Calculated properties

PET-OMat-S (machine-learned potential) run on hexagonal zinc telluride (P6_422, No. 181), Ta substituting for Zn, 1-in-12 replacement finished: substitution energy = 2.68 eV
DFT (r2SCAN) run on tetragonal Ag2InLa5 (I4/mcm, No. 140), neutral La-site vacancy (14-fold site), 32-site supercell finished: mean outward shift of the defect site's first shell of neighbours = -0.052 Å, largest shift of a host atom = 0.200 Å